Calculated properties

[r2SCAN+rVV10] NaCu2As2 in I4/mmm: formation enthalpy = -0.26 eV per atom
[r2SCAN+rVV10] Sn3Se2S4 in P-3m1: formation enthalpy = -0.48 eV per atom
[r2SCAN+rVV10] Na2SrZnSb2 in Pmc21: formation enthalpy = -0.72 eV per atom
[rev-vdW-DF2] TlOCN in Ima2: formation enthalpy = -0.52 eV per atom
[r2SCAN+rVV10] AcHO in R-3m: formation enthalpy = -2.39 eV per atom
[r²SCAN] Ba3Ca2Ge3 in I-42m: formation enthalpy = -0.62 eV per atom
[r²SCAN] CsGaOI2 in Pbcm: formation enthalpy = -1.47 eV per atom
[DFT-LDA] K2ZnSiO4 in I-4: formation enthalpy = -2.42 eV per atom
[r²SCAN] NaMg2PdPt2 in P4/mmm: formation enthalpy = -0.60 eV per atom
[r2SCAN+rVV10] KNbCl6 in R3: formation enthalpy = -1.78 eV per atom
[r²SCAN] Mg2Ga in I41/amd: formation enthalpy = -0.09 eV per atom; vs measured: Mg2Ga (P-62c): formation enthalpy -35.1 kJ/mol, or -0.12126 eV/atom (referred to solid Mg and solid Ga)
[rev-vdW-DF2] Zr3Po3I2Cl12 in P2: formation enthalpy = -1.47 eV per atom